Compound; Case; Functional; Remark; Log10 of the reaction probability per collision from the gas (300 °C, if the layer doesn't block it)
H transfer from adsorbed Mo(N(CH3)2)4 to the surface to form Mo(CH3NCH2)(N(CH3)2)3* + H* on Mo(110) already covered with 9.1 C atoms/nm²; periodic surface cell of 1.75 square nanometres; harmonic transition-state theory on r2SCAN+rVV10//rev-vdW-DF2; "the same calculation in rev-vdW-DF2 missed its lab check on clean surfaces' barriers; the layer has a lower arrangement that the search missed; the surface itself rearranges; counts from the reactant's rearranged layer; may include a further rebuilding of the surface"; 0.0
NH3* → NH2* + H* on Ru(0001) precovered with 9.8 CH/nm²; periodic surface cell of 1.02 square nanometres; harmonic transition-state theory on rev-vdW-DF2; "this method missed its lab check on clean surfaces' barriers; the barrier may be too high, as the path starts above the reactants' lowest state; any barrier to entering the layer is left out"; -4.1